First-principles data

Task: estimate the DFT (PBEsol) result for Ta₂CoIr₃ (space group R-3m, #166).
Answer: calculated density 18.68 g/cm^3, average nearest-neighbor distance 2.582 Å, unit-cell edge length a 5.114 Å, c lattice constant 11.74 Å and mean Ta-site bond distance (CN = 16) 2.970 Å

Task: estimate the rVV10 result for Hf2WS3Se3 (space group P3m1).
Answer: calculated density 7.114 g/cm^3, average nearest-neighbor distance 2.589 Å, unit-cell edge length a 3.617 Å, c lattice constant 18.01 Å and mean W-site bond distance (CN = 6) 2.507 Å

Task: estimate the DFT (PBEsol) result for Ag₃AlGa₂O₆ (space group C2/m, #12).
Answer: calculated density 7.450 g/cm^3, average nearest-neighbor distance 2.091 Å, unit-cell edge length a 5.063 Å, lattice constant b 8.771 Å, c lattice constant 6.118 Å and conventional unit cell angle β 106.0 deg

Q: What does HSE06 hybrid DFT give for LuAlCO (space group R-3m, #166)?
A: The calculated density is 7.489 g/cm^3, the average nearest-neighbor distance is 2.022 Å, the unit-cell edge length a is 3.393 Å, the c lattice constant is 30.69 Å and the mean Lu-site bond distance (CN = 6) is 2.360 Å.

Q: What does r2SCAN meta-GGA give for NbWO₅ (space group Amm2, #38)?
A: The calculated density is 6.281 g/cm^3, the average nearest-neighbor distance is 1.911 Å, the unit-cell edge length a is 3.824 Å, the lattice constant b is 3.788 Å, the c lattice constant is 13.02 Å and the mean Nb-site bond distance (CN = 6) is 2.008 Å.

Q: What does r2SCAN meta-GGA give for CaSrGaSi (space group Amm2, #38)?
A: The calculated density is 3.429 g/cm^3, the average nearest-neighbor distance is 2.878 Å, the unit-cell edge length a is 4.155 Å, the lattice constant b is 4.570 Å, the c lattice constant is 11.50 Å and the mean Sr-site bond distance (CN = 7) is 3.272 Å.

Q: What does r2SCAN meta-GGA give for ordered Hf₀.₇₅Ti₀.₂₅S₂ (space group R-3m, #166)?
A: The calculated density is 5.244 g/cm^3, the average nearest-neighbor distance is 2.489 Å, the unit-cell edge length a is 7.285 Å, the c lattice constant is 17.36 Å, the average distance from Ti to its 6 nearest neighbors is 2.455 Å and the average distance from Hf to its 6 nearest neighbors is 2.536 Å.

Q: What does r2SCAN meta-GGA give for SrZn₅ (space group P6/mmm, #191)?
A: The calculated density is 6.311 g/cm^3, the average nearest-neighbor distance is 2.717 Å, the unit-cell edge length a is 5.477 Å, the c lattice constant is 4.199 Å and the average distance from the Zn site to its first coordination shell is 2.665 Å.
In experiments on it, a = 5.549, c = 4.283 Å (D2d).

Task: estimate the r2SCAN+rVV10 result for HfMoS₃Te (space group P3m1, #156).
Answer: calculated density 6.234 g/cm^3, average nearest-neighbor distance 2.529 Å, unit-cell edge length a 3.513 Å, c lattice constant 12.41 Å and mean Mo-site bond distance (CN = 3) 2.424 Å

Task: estimate the r2SCAN meta-GGA result for Na₂AsInTe₄ (space group P2/m, #10).
Answer: calculated density 5.251 g/cm^3, average nearest-neighbor distance 3.014 Å, unit-cell edge length a 7.302 Å, lattice constant b 4.270 Å, c lattice constant 7.960 Å and conventional unit cell angle β 108.1 deg

Q: What does r2SCAN meta-GGA give for ordered FeSi₀.₂₅Ge₀.₇₅ (space group Im-3m, #229)?
A: The calculated density is 8.629 g/cm^3, the average nearest-neighbor distance is 2.448 Å, the unit-cell edge length a is 5.653 Å, the average distance from Si to its 8 nearest neighbors is 2.448 Å and the average distance from Ge to its 8 nearest neighbors is 2.448 Å.

Q: What does HSE06 hybrid DFT give for Pb₄ZnS₃Se₂ (space group R3m, #160)?
A: The calculated density is 7.322 g/cm^3, the average nearest-neighbor distance is 2.801 Å, the unit-cell edge length a is 4.142 Å, the c lattice constant is 52.59 Å and the mean Zn-site bond distance (CN = 6) is 2.777 Å.

Q: What does r2SCAN meta-GGA give for In₅SnBiSb₂Te (space group P1, #1)?
A: The calculated density is 5.803 g/cm^3, the average nearest-neighbor distance is 2.834 Å, the unit-cell edge length a is 6.632 Å, the lattice constant b is 8.114 Å, the c lattice constant is 8.123 Å and the average distance from Sb to its 4 nearest neighbors is 2.847 Å.

Q: What does r2SCAN meta-GGA give for RbMgAuS₂ (space group Cmme, #67)?
A: The calculated density is 4.765 g/cm^3, the average nearest-neighbor distance is 2.573 Å, the unit-cell edge length a is 6.367 Å, the lattice constant b is 13.88 Å, the c lattice constant is 5.850 Å and the mean S-site bond distance (CN = 3) is 2.432 Å.

Q: What does HSE06 hybrid DFT give for ZnInAlSe₄ (space group I-4, #82)?
A: The calculated density is 4.726 g/cm^3, the average nearest-neighbor distance is 2.440 Å, the unit-cell edge length a is 5.783 Å, the c lattice constant is 10.99 Å and the average distance from Se to its 3 nearest neighbors is 2.494 Å.

Q: What does DFT (PBEsol) give for Ca₃EuSn₈ (space group P-3m1, #164)?
A: The calculated density is 5.742 g/cm^3, the average nearest-neighbor distance is 2.990 Å, the unit-cell edge length a is 8.999 Å, the c lattice constant is 5.039 Å, the average distance from Ca to its 6 nearest neighbors is 3.200 Å and the average distance from Eu to its 6 nearest neighbors is 3.236 Å.

Task: estimate the r2SCAN meta-GGA result for InAl2NP2 (space group Cm).
Answer: calculated density 3.762 g/cm^3, average nearest-neighbor distance 2.124 Å, unit-cell edge length a 12.37 Å, lattice constant b 3.659 Å, c lattice constant 5.207 Å and conventional unit cell angle β 113.6 deg

Q: What does r2SCAN meta-GGA give for Mo₄Pt₃Ir (space group Cmm2, #35)?
A: The calculated density is 16.06 g/cm^3, the average nearest-neighbor distance is 2.724 Å, the unit-cell edge length a is 5.473 Å, the lattice constant b is 8.918 Å, the c lattice constant is 4.919 Å and the mean Ir-site bond distance (CN = 12) is 2.766 Å.

Task: estimate the rVV10 result for Cu₃AgBr₄Cl₄ (space group C2/m, #12).
Answer: calculated density 4.290 g/cm^3, average nearest-neighbor distance 2.407 Å, unit-cell edge length a 13.73 Å, lattice constant b 6.995 Å, c lattice constant 7.159 Å and conventional unit cell angle β 121.2 deg

Task: estimate the r2SCAN meta-GGA result for ZnCd₂HgSe₄ (space group Cm, #8).
Answer: calculated density 6.114 g/cm^3, average nearest-neighbor distance 2.558 Å, unit-cell edge length a 15.78 Å, lattice constant b 4.251 Å, c lattice constant 7.371 Å and conventional unit cell angle β 117.6 deg

Task: estimate the r2SCAN meta-GGA result for In₂GaAl₃As₄Sb₂ (space group Cm, #8).
Answer: calculated density 4.778 g/cm^3, average nearest-neighbor distance 2.545 Å, unit-cell edge length a 15.65 Å, lattice constant b 4.211 Å, c lattice constant 10.12 Å and conventional unit cell angle β 105.9 deg

Q: What does r2SCAN meta-GGA give for TiW₂Ru (space group Immm, #71)?
A: The calculated density is 14.06 g/cm^3, the average nearest-neighbor distance is 2.677 Å, the unit-cell edge length a is 3.115 Å, the lattice constant b is 4.355 Å, the c lattice constant is 8.993 Å and the mean W-site bond distance (CN = 14) is 2.886 Å.

Q: What does r2SCAN meta-GGA give for Ga2AlAsN2 (space group P3m1)?
A: The calculated density is 5.182 g/cm^3, the average nearest-neighbor distance is 2.030 Å, the unit-cell edge length a is 3.397 Å, the c lattice constant is 8.640 Å and the mean N-site bond distance (CN = 4) is 2.015 Å.

Task: estimate the r2SCAN meta-GGA result for CdY3C (space group Pm-3m).
Answer: calculated density 5.413 g/cm^3, average nearest-neighbor distance 2.670 Å, unit-cell edge length a 4.932 Å and mean Cd-site bond distance (CN = 12) 3.488 Å